Simulation summary

HSE06 hybrid DFT gives Be on C's site in C in Fd-3m (charge -1, spin 1/2, about C3v symmetry, nucleus: C with 4 C at 1.53 to 1.55 Å, 2.41 Å from the atom with the most spin, mean of 3 alike) an isotropic ¹³C hyperfine coupling a of 24.2 MHz, an axial ¹³C hyperfine coupling b (A∥ = a + 2b) of 5.24 MHz, a net spin on the atom (in its Voronoi cell) of 0.038 electrons, a net s spin on the atom (in its PAW sphere) of 0.004 electrons and a net p spin on the atom (in its PAW sphere) of 0.026 electrons.
r2SCAN on HSE06 geometries predicts that the P–Cl complex (P(Si)–Cl(C)) in 4H-SiC (4H polytype, charge +1, spin 1/2, on the hexagonal site of C and the hexagonal site of Si, about Cs symmetry, nucleus: C with 4 Si at 1.86 to 1.89 Å, 4.39 Å from the atom with the most spin, mean of 2 alike) (remark: in a test radical the isotropic part was over 25% off the all-electron value) has an isotropic ¹³C hyperfine coupling a of 23.7 MHz and an axial ¹³C hyperfine coupling b (A∥ = a + 2b) of 1.07 MHz.